First-principles data

Task: estimate the HISS + one-dimensional multiphonon theory with HSE06 coupling result for the sulfur-vacancy pair (S_O–V_O) in monoclinic hafnia (P21/c, #14) (first O site 3-coordinate by Hf, mean 2.08 Å, second O site 3-coordinate by Hf, mean 2.08 Å, spin-only moments 1 μB (charge +1) and 0 μB (charge 0), charge 0 in a higher-lying local minimum) (remark: other routes probably dominate; depends on where the coupling is taken; such values missed their lab check badly, and real capture can be far faster).
Answer: direct multiphonon capture cross-section at 300 K (electron capture at charge +1) 1.3e-18 cm²

Task: estimate the DD-r2SCAN + one-dimensional multiphonon theory with HSE06 coupling result for the nitrogen-platinum pair (N_Si–Pt_Si) in silicon (total magnetic moment 0 μB for q = +1 and 1 μB for q = 0) (remark: one charge is never the lowest (negative U); from an extrapolated curve; other routes probably dominate; such values missed their lab check badly, and real capture can be far faster).
Answer: direct multiphonon capture cross-section at 300 K (electron capture at charge +1) 6.3e-22 cm² and direct multiphonon capture cross-section at 300 K (hole capture at charge 0) 1.1e-18 cm²

Q: What does HSE06 + one-dimensional multiphonon theory give for a cobalt substitutional on magnesium in magnesium oxide (total magnetic moment 3 μB for q = 0 and 2 μB for q = -1) (remark: other routes probably dominate; such values missed their lab check badly, and real capture can be far faster)?
A: The direct multiphonon capture cross-section at 300 K (electron capture at charge 0) is 1.2e-19 cm², the direct multiphonon capture cross-section at 150 K (electron capture at charge 0) is 1.7e-19 cm², the direct multiphonon capture cross-section at 450 K (electron capture at charge 0) is 9.4e-20 cm², the direct multiphonon capture coefficient at 300 K (electron capture at charge 0) is 2.3e-12 cm³/s and the activation energy of the capture cross-section near 300 K (electron capture at charge 0) is -0.01 eV.

Q: What does HSE06 + one-dimensional multiphonon theory give for a gold substitutional on aluminum in aluminum nitride (total magnetic moment 1 μB for q = -1 and 0 μB for q = -2) (remark: the carrier changes its orbital on the way; from an extrapolated curve; other routes probably dominate; such values missed their lab check badly, and real capture can be far faster)?
A: The direct multiphonon capture cross-section at 300 K (hole capture at charge -2) is 3.4e-22 cm², the direct multiphonon capture cross-section at 150 K (hole capture at charge -2) is 4.6e-23 cm², the direct multiphonon capture cross-section at 450 K (hole capture at charge -2) is 3.3e-21 cm², the direct multiphonon capture coefficient at 300 K (hole capture at charge -2) is 3.2e-15 cm³/s and the activation energy of the capture cross-section near 300 K (hole capture at charge -2) is 0.12 eV.

Q: What does HISS + one-dimensional multiphonon theory with HSE06 coupling give for Tc on Si's site in beta-Si3N4 (P63/m) (net spin 2 μB at charge +1 and 1 μB at charge 0) (remark: such values missed their lab check badly, and real capture can be far faster)?
A: The direct multiphonon capture cross-section at 300 K (hole capture at charge 0) is 3.2e-20 cm².

Q: What does r2SCAN + one-dimensional multiphonon theory with HSE06 coupling give for an interstitial tantalum atom in gallium arsenide (total magnetic moment 3 μB for q = +2 and 2 μB for q = +1) (remark: from an extrapolated curve; other routes probably dominate; such values missed their lab check badly, and real capture can be far faster)?
A: The direct multiphonon capture cross-section at 300 K (electron capture at charge +2) is 3.5e-15 cm².

Task: estimate the r2SCAN + one-dimensional multiphonon theory with HSE06 coupling result for S on O's site in HfZrO4 (Pc) (on the O site with 2 Hf + 1 Zr neighbours at a mean 2.11 Å, net spin 0 μB at charge +4 and 1 μB at charge +3, in a metastable form at charge +4) (remark: it has rearranged away from the named sites; one charge is never the lowest (negative U); other routes probably dominate; depends on where the coupling is taken; such values missed their lab check badly, and real capture can be far faster).
Answer: direct multiphonon capture cross-section at 300 K (electron capture at charge +4) 3.8e-23 cm²

Q: What does r2SCAN + one-dimensional multiphonon theory with HSE06 coupling give for the arsenic-boron pair (As_N–B_Ga) in gallium nitride (total magnetic moment 1 μB for q = +1 and 0 μB for q = 0) (remark: other routes probably dominate; such values missed their lab check badly, and real capture can be far faster)?
A: The direct multiphonon capture cross-section at 300 K (electron capture at charge +1) is 4e-23 cm².

Q: What does r2SCAN + one-dimensional multiphonon theory with HSE06 coupling give for an yttrium substitutional on germanium in α-quartz germania (total magnetic moment 1 μB for q = 0 and 0 μB for q = -1) (remark: the same atoms are lower as another defect; one vibration describes it poorly; from an extrapolated curve; other routes probably dominate; near or past the s-wave limit, so it only shows fast capture; such values missed their lab check badly, and real capture can be far faster)?
A: The direct multiphonon capture cross-section at 300 K (hole capture at charge -1) is 7.8e-14 cm².

Q: What does HSE06 + one-dimensional multiphonon theory give for Os on Ga's site in zinc-blende GaP (F-43m) (net spin 0 μB at charge +1 and 1 μB at charge 0) (remark: other routes probably dominate; such values missed their lab check badly, and real capture can be far faster)?
A: The direct multiphonon capture cross-section at 300 K (hole capture at charge 0) is 5.9e-24 cm², the direct multiphonon capture cross-section at 450 K (hole capture at charge 0) is 4.2e-22 cm², the direct multiphonon capture coefficient at 300 K (hole capture at charge 0) is 8.4e-17 cm³/s and the activation energy of the capture cross-section near 300 K (hole capture at charge 0) is 0.26 eV.

Task: estimate the DD-r2SCAN + one-dimensional multiphonon theory with HSE06 coupling result for an arsenic substitutional on oxygen in zinc oxide (total magnetic moment 2 μB for q = +1 and 1 μB for q = 0) (remark: the carrier changes its orbital on the way; from an extrapolated curve; other routes probably dominate; such values missed their lab check badly, and real capture can be far faster).
Answer: direct multiphonon capture cross-section at 300 K (electron capture at charge +1) 1e-18 cm²

Task: estimate the HSE06 + one-dimensional multiphonon theory result for Pt on Zr's site in monoclinic ZrO2 (P21/c) (net spin 1 μB at charge -3 and 0 μB at charge -4, in a metastable form at charge -4) (remark: one charge is never the lowest (negative U); it has rearranged away from the named sites; the repulsion is overstated; such values missed their lab check badly, and real capture can be far faster).
Answer: direct multiphonon capture cross-section at 300 K (electron capture at charge -3) 5.4e-22 cm², direct multiphonon capture cross-section at 150 K (electron capture at charge -3) 1.4e-24 cm², direct multiphonon capture cross-section at 450 K (electron capture at charge -3) 7.6e-21 cm², direct multiphonon capture coefficient at 300 K (electron capture at charge -3) 3.6e-15 cm³/s and activation energy of the capture cross-section near 300 K (electron capture at charge -3) 0.19 eV